Calculated properties

TaNbMo2 (space group Cmm2), (010) surface, 11.4 Å film by HSE12s+SOC -> work function φ 4.7 eV
TaNb2VC2(11-20) slab (space group P3m1), 6.1 Å film by r²SCAN -> work function φ 3.3 eV
V2Mo5(001) slab (space group C2/m), 6.8 Å film by r²SCAN -> work function φ 3.7 eV
CaYPt2(110) slab (space group P4/mmm), 7.3 Å film by vdW-DF-C09 -> work function φ 3.0 eV
NiAuIn2, slab model of the (11-20) surface, about 8 Å thick by GGA-PBEsol -> work function φ 4.3 eV
Mn3Fe4(001) slab (space group I4/mmm), 9.8 Å film by r²SCAN -> work function φ 3.6 eV
Pd5Cu2Sb(100) slab (space group I4/mmm), 10.1 Å film by r²SCAN -> work function φ 4.7 eV
La2Ir(10-10) slab (space group P-3m1), 14.6 Å film by GGA-PBEsol -> work function φ 2.7 eV